First-principles data

crystal & symmetry & system & functional & remark & result \\
\hline
surface reaction H$_2$O$_2$(ads) → OOH(ads) + H(ads) on Ir(111) precovered with 1.9 ethylcyclopentadienyl groups per nm² & - & A = 1.61 nm² & RPBE//rev-vdW-DF2 & an adsorbed state may be short-lived & reverse reaction barrier with respect to separately adsorbed products 1.01 eV \\
zinc-blende ZnS & F-43m & Ni migration by the interstitial mechanism, path: the lowest for long-range travel, charge 0 & r²SCAN & not checked against measurements & diffusion energy barrier 0.70 eV; pressure derivative of the migration barrier, dE_m/dP 0.4 Å3; strain derivative of the migration barrier for biaxial strain in the (001) plane (tensile positive), minimum over orientations -2 meV/%; strain derivative of the migration barrier for biaxial strain in the (001) plane (tensile positive), maximum over orientations -1 meV/%; minimum strain derivative of the migration barrier over orientations, uniaxial stress along [110] (tensile strain positive) -21 meV/%; (∂E$_m$/∂ε)_max over orientations, uniaxial stress along [110], tension positive 20 meV/% \\
bilayer of a-Al$_2$O$_3$ on top of a-InGaZn$_4$O$_7$ & - & O vacancy (charge 0; 1.0 Å into the amorphous InGaZn4O7 from the interface; nearest its centre are Ga at 1.7 Å, Zn at 1.7 Å and O at 2.9 Å) in a stack & PBEsol on HSE06 geometries & atoms' shifts narrowly missed their lab check; one small model of the interface; includes a wider rearrangement of the stack; atoms move off their sites & defect-induced Ga 2p BE shift in the initial-state approximation (one atom, 1.7 Å from the defect center) -0.08 eV; defect-induced Zn 2p BE shift in the initial-state approximation (one atom, 1.7 Å from the defect center) 0.83 eV; defect-induced O 1s XPS binding energy shift in the initial-state approximation for the one atom of the lower-valued of 2 types located 2.9 Å from the center of the defect -0.10 eV; defect-induced ΔE$_B$(O 1s) (initial state, one atom 2.9 Å from the defect center, higher of 2 distinct values there) 0.11 eV; defect-induced O 1s BE shift in the initial-state approximation (one atom, 3.0 Å from the defect center) -0.17 eV; initial-state O 1s core-level shift (CLS) in binding energy due to the defect for a single atom at 3.1 Å from its centre (3rd highest in value of 3 inequivalent sites there) 0.16 eV \\
hexagonal GaN & - & substitutional zinc impurity at the gallium site adjacent to interstitial beryllium, lowest-energy structure taken separately for each charge & HSE & not checked against measurements & lowest eigenvalue of the elastic dipole tensor in charge state +1, with the Fermi level at the VBM (positive for lattice expansion) 6.3 eV; elastic dipole P$_{mid}$ (intermediate eigenvalue, positive for outward expansion of the crystal), charge +1, E$_F$ = VBM 7.2 eV; largest eigenvalue of the defect force-dipole tensor at charge +1, with the Fermi level at the valence band edge (positive when the defect expands the lattice) 11.1 eV \\
reactant complex of the gas-phase abstraction Ir(Me-amd)(CO)2 + Cl → Ir(CH3NC(CH3)NCH2)(CO)2 + HCl & - & doublet; Me-amd: N,N'-dimethylacetamidinate & ωB97X-D3(BJ) & - & ΔS(298 K, 1 bar) relative to separated reactants -132.8 J/(mol K); Ir–Cl distance for the extra bond between the two reactants 2.45 angstrom; Ir-Cl Mayer bond order (extra bond between the reactants) 0.72; Hirshfeld partial charge summed over the first reactant's atoms 0.34 e; integrated spin density on the atoms of reactant 1 0.78 \\
clean Mo(100) surface after addition of 10.1 F/nm² & - & recoil ejection of Mo from the surface, kick along the outward normal to Mo, 9 Mo-Mo and 2 Mo-F bonds to the surface, 1.43 Å below the highest atom, 0.79 nm² cell at 0 K, one trajectory at 9.609 eV recoil & r²SCAN molecular dynamics & - & net potential-energy increase ΔE$_p$ after 13.73 fs 1.88 eV; net potential-energy increase ΔE$_p$ after 26.35 fs 2.24 eV; net potential-energy increase ΔE$_p$ after 43.23 fs 3.84 eV; net potential-energy increase ΔE$_p$ after 61.49 fs 5.19 eV; net potential-energy increase ΔE$_p$ after 77.41 fs 5.22 eV; net potential-energy increase ΔE$_p$ after 97.03 fs 5.63 eV \\
OH/H$_2$O-terminated AlN(0001) (3:1 ratio, all topmost Al sites occupied) & - & etch step *Al + *OH + HCl(g) + H2O(g) → *Al-Cl + H2O(g) + H2O(g) (HCl turning OH into H2O, with H2O as the proton's relay), in-plane cell area of 1.00 nm² & r²SCAN+rVV10 & not checked against measurements; a better way to the gas may need less; other bonds change too; the polar slab has an unscreened field; the product has a lower form; the product is barely a minimum; the surface is metastable, as it has a lower form & combined desorption energy of the two volatile products 2.85 eV \\
CH$_3$CNHCH$_3$ adsorbed on the Co/Si-terminated CoSi$_2$(110) surface & - & - & rev-vdW-DF2 & this method missed its lab check & reaction energy to form it from the gases CH$_4$, NH$_3$ and H$_2$ 2.18 eV \\
sodium in place of an ruthenium atom in amorphous Ru$_{46}$W$_{28}$N$_{26}$ & - & site-averaged & RPBE on r²SCAN geometries & not checked against measurements; a learned potential made the glass; the glass settled further at some sites; only 2 sites gave a value & E$_f$ of the substitutional defect relative to bulk Na and bulk Ru 1.51 eV \\
gallium-doped Hf$_{0.5}$Zr$_{0.5}$O$_2$, antipolar orthorhombic phase (Pbca), 12.5% of cation sites doped, 3.12% of oxygen sites vacant as compensation & - & film constrained in plane to the (111) net of the polar phase, biaxially strained by 0%, own lowest-energy orientation, alloy modeled by one Hf$_{14}$Zr$_{14}$Ga$_4$O$_{62}$ SQS & HSE06 on r²SCAN+rVV10 geometries & not checked against measurements & HOMO energy relative to the polar Pca2_1 film, anion-aligned -0.03 eV; ΔE$_{CBM}$ vs polar Pca21 film (anion alignment) 0.04 eV \\
gaseous Ta(GeH2Cl)(CH3)3Cl & - & - & ωB97X-D3(BJ) & - & dipole moment 2.59 D \\
theta-Al2O3 & C2/m & vacancy of Al next to interstitial H, charge +1, spin 3/2, on the Al site with 4 O at a mean 1.77 Å, about Cs symmetry, nucleus: O with 3 Al at 1.75 to 1.85 Å, 2.65 Å from the atom with the most spin, mean of 2 alike & HSE & - & Fermi contact hyperfine coupling a$_{iso}$ of ¹⁷O -2.62 MHz; anisotropic ¹⁷O hyperfine coupling constant b (A∥ = a + 2b) -1.70 MHz; oxygen-17 quadrupole coupling constant (QCC) 3.66 MHz; quadrupole asymmetry parameter 0.33; N↑ − N↓ in the atom's Voronoi cell 0.029 electrons; l = 0 projected spin population in the atom's PAW sphere 0.001 electrons \\
the aqueous cleavage of the Si-N bond of SiF3-NHSi(NH2)3 (a cluster model of silicon nitride) by HF2⁻ & - & 3 further explicit waters, etchant at 1 mol/L, associative path & ωB97M-V/SMD//B3LYP-D4 & this method missed its lab check & Gibbs energy ΔG at 25 °C of the third intermediate (an adduct) referenced to infinitely separated reactants -91.1 kJ/mol; ΔG$_{TS4}$ relative to the sum of the isolated reactants (Si-N scission, T = 25 °C) -48.2 kJ/mol; Gibbs free energy change from the separated reactants to the product complex at 25 °C -82.7 kJ/mol \\
the gas-phase ligand exchange Rh(C2H4)2(acac) + SiH3N(CH3)2 → Rh(N(CH3)2)(C2H4)2 + SiH3OC(CH3)(CHC(CH3)(O)) & - & acac: acetylacetonate & PBE0-D3(BJ)//ωB97X-D3(BJ) & not checked against measurements & heat of reaction ΔH at 298 K 151.1 kJ/mol \\
NH$_2$NH adsorbed on Ru(0001) precovered with 1.3 cod per nm² & - & 1.59 nm² cell, cod: 1,5-cyclooctadiene & r²SCAN+rVV10//rev-vdW-DF2 & the same calculation in rev-vdW-DF2 missed its lab check on clean surfaces & formation energy relative to NH$_3$(g) and H$_2$(g) 0.42 eV \\
diamond-cubic Ge & Fd-3m & antimony substitutional adjacent to a tin substitutional, at the measured lattice, charge +1, atom: Ge with 3 Ge at 2.44 to 2.45 Å and 1 Sb at 2.61 Å, 2.6 Å from the defect & HSE06 ΔSCF on r²SCAN geometries & such values missed their lab check; one k-point can split like atoms by about 0.3 eV & Ge 2p BE shift vs. pristine crystal 0.44 eV \\